1. a-C:H with 36 at.% H (modeled as C₉₆H₅₄), reaction C=C + HF → C(F)-CH of one molecule with one C=C bond, at one 1.34 Å bond picked for a low transition state, with the attacked C bonded to 3 C, and the double bond's other C to 1 H and 2 C at angles of 116° and 128° to the bond, with the molecule beside it, before it reacts: r²SCAN+rVV10 (remark: the glass is a bond-switching model) distance from the attacked C to the double bond's other C 1.35 Å, d(C–F) between the attacked atom and the F from the molecule 2.81 angstrom, d(F_molecule–H_transferred) 0.97 angstrom, distance from the double bond's other C to the transferred H 1.86 Å